First-principles data

The B–Ga complex (B(Ga)–Ga(As)) in zinc-blende GaAs [F-43m, no. 216] was studied in HSE06 (remark: B_Ga–Ga_As can rearrange into a lower defect; at or just beyond a band edge in HSE06), where its transition level above valence band (+2/+1) equals -0.08 eV and its transition level below conduction band (+2/+1) equals 1.43 eV.
Within HSE06, MgZn2O3(101) [Cc, no. 9] (MgZn2O3 termination above MgZn2O3, from the bulk band edges) is found to have an ionization energy of 6.84 eV.
Within DD-RSH-CAM, Ru at an interstitial site (Ru(i)) in B-Ta2O5 [C2/c, no. 15] (remark: further charges may be stable) is found to have a transition level above valence band (+1/0) of 4.85 eV and a transition level below conduction band (+1/0) of 0.85 eV.
BaSrCa2Se4(31-1) [P2/m, no. 10] (BaSrCa2Se4 termination above BaSrCa2Se4) was studied in r2SCAN+rVV10, where its filled surface states above valence top equals 0.53 eV and its tensile surface stress averaged over directions equals 0.6 N/m.
Within HSE06, an O interstitial (O(i)) in KErO2 [R-3m, no. 166] (remark: further charges may be stable; 4f levels left out) is found to have a transition level above valence band (+1/0) of 0.71 eV, a transition level below conduction band (+1/0) of 4.93 eV, a transition level above valence band (0/-2) of 3.48 eV and a transition level below conduction band (0/-2) of 2.16 eV.
The (10-11) surface of LaScGa2Al2 [P-3m1] (ending in half a plane of Sc over Ga) was studied in r2SCAN, where its surface energy equals 1.17 J/m².
O vacancy in Ba2SrO3 [Immm] (site 4j at 0.5 0 0.15) was studied in HSE06 (remark: further charges may be stable), where its transition level above valence band (+2/+1) equals 2.13 eV and its transition level below conduction band (+2/+1) equals 1.42 eV.
Within HSE06, F on O's site in SrGeTeO6 [P312] is found to have a transition level above valence band (+1/0) of 3.87 eV, a transition level below conduction band (+1/0) of 1.26 eV, a transition level above valence band (0/-1) of 3.87 eV and a transition level below conduction band (0/-1) of 1.26 eV.
A neutral Hf vacancy in HfReSi [P-62m] (Hf-rich) was studied in r2SCAN, where its formation energy equals 5.54 eV.
A Ge interstitial (Ge(i)) in SnGeS3 [P21/c, no. 14] was studied in r2SCAN+rVV10 with HSE06 band edges (remark: further charges may be stable), where its transition level above valence band (+2/0) equals 1.21 eV and its transition level below conduction band (+2/0) equals 0.95 eV.
A F-for-O substitution (F(O)) in ordered Sn0.875Ge0.125O2 [Immm, no. 71] (Wyckoff position 8l (0, 0.19, 0.38)) was studied in HSE06, where its transition level above valence band (+1/0) equals 2.81 eV and its transition level below conduction band (+1/0) equals 0.02 eV.
A Si monovacancy (V(Si)) in Si2(CN2)N2 [Aea2, no. 41] was studied in r2SCAN with HSE06 band edges, where its transition level above valence band (+2/+1) equals 1.20 eV, its transition level below conduction band (+2/+1) equals 4.57 eV, its transition level above valence band (+1/0) equals 1.96 eV, its transition level below conduction band (+1/0) equals 3.81 eV, its transition level above valence band (0/-2) equals 2.69 eV and its transition level below conduction band (0/-2) equals 3.08 eV.
YMg10Ag2(010) [Fmmm, no. 69] (half a layer of Ag termination above 2 Mg) was studied in r2SCAN, where its tensile surface stress averaged over directions equals -0.2 N/m.
A C-for-Sb substitution (C(Sb)) in Tb3Cu3Sb4 [I-43d, no. 220] was studied in r2SCAN with HSE06 band edges (remark: 4f levels left out), where its transition level above valence band (0/-1) equals 0.35 eV and its transition level below conduction band (0/-1) equals 0.23 eV.
Within HSE06, a F-for-S substitution (F(S)) in Nb2PS10 [P21212, no. 18] (4c (0.19, 0.72, 0.07)) is found to have a transition level above valence band (+1/0) of 0.67 eV, a transition level below conduction band (+1/0) of 1.69 eV, a transition level above valence band (0/-1) of 0.91 eV and a transition level below conduction band (0/-1) of 1.44 eV.
Within r2SCAN, a randomly substituted solid solution of (ScxGd1−x)2O3 (x = 0.125) [Ia-3, no. 206] is found to have a mean sizes of spin moments in atomic spheres (Gd) of 6.84 μB.
Within r2SCAN+rVV10 with HSE06 band edges, a Te monovacancy (V(Te)) in BaAgScTe2Se [Cmcm, no. 63] (remark: further charges may be stable; By its imaginary polar vibration the perfect crystal would distort at 0 K, and these numbers are for the undistorted form) is found to have a transition level above valence band (+2/+1) of 0.52 eV, a transition level below conduction band (+2/+1) of 0.72 eV, a transition level above valence band (+1/0) of 0.54 eV and a transition level below conduction band (+1/0) of 0.70 eV.
Within r2SCAN, the (10-14) surface of NaVSe2 [R-3m] (ending in Se over NaV) is found to have a work function of 4.44 eV.
Within r2SCAN with HSE06 band edges, Mg on Cu's site in Cu2Al2TeS3 [C2] (in the growth that favours it most) (remark: further charges may be stable) is found to have a formation energy with Fermi level at valence band top (charge +1) of -0.52 eV, a formation energy with Fermi level at valence band top (charge 0) of 1.73 eV and a formation energy with Fermi level at valence band top (charge -1) of 3.97 eV.
A neutral Zn monovacancy (V(Zn)) in Nb2Rh4Zn3 [C2/m, no. 12] (4i, frac. coords. 0.34 0 0.44, μ_Zn at the Zn-rich limit) was studied in r2SCAN, where its unrelaxed formation energy equals 2.08 eV and its change of net moment equals 0.0 μB.
H at an interstitial site (H(i)) in beta-B2O3 (at the chemical potential limit most favorable to the defect) was studied in r2SCAN with HSE06 band edges, where its formation energy with Fermi level in mid gap equals 2.80 eV.
A Sb monovacancy (V(Sb)) in ordered Ga0.5Al0.5Sb [P-4m2, no. 115] (at the chemical potential limit most favorable to the defect) was studied in r2SCAN+rVV10 with HSE06 band edges, where its formation energy with Fermi level at valence band top (charge +2) equals 3.14 eV, its formation energy with Fermi level at valence band top (charge +1) equals 2.55 eV, its formation energy with Fermi level at valence band top (charge 0) equals 2.99 eV, its formation energy with Fermi level at valence band top (charge -1) equals 3.59 eV, its formation energy with Fermi level at valence band top (charge -2) equals 4.24 eV and its formation energy with Fermi level at valence band top (charge -3) equals 4.97 eV.
Antisite Se on the Mo sublattice (Se(Mo)) in W2MoSe6 [P-6m2, no. 187] was studied in DD-RSH-CAM, where its transition level above valence band (+1/0) equals 0.29 eV, its transition level below conduction band (+1/0) equals 1.26 eV, its transition level above valence band (0/-1) equals 0.77 eV and its transition level below conduction band (0/-1) equals 0.78 eV.
C6H18N2O6S2Zn(110) [C2/c, no. 15] (H termination above C, O (out of HO), H (out of HO), Zn and S) was studied in r2SCAN+rVV10, where its outer atoms move out from slab middle (H) equals -0.07 Å.